First-principles data

HSE06 predicts that an O dangling bond (backed by one Si) with added H near the interface of SiO2 on Si(001) (model 4) (7.4 Å into the a-SiO₂ from interface 1) (remark: one site in one model; shallow levels aren't counted; a lower structure may be missing) has a charge state of lowest formation energy over the whole Si band gap of 0.00 e.
r2SCAN predicts that a Si dangling bond (backed by three Si, a model of the Pb1 centre) with B in place of the Si near the interface of Si₄O₅N₂ on a Si(001) substrate (Si side of interface 2, d = 1.1 Å) (remark: one site in one model; shallow levels aren't counted) has a charge state of lowest formation energy over the whole Si band gap of 0.00 e.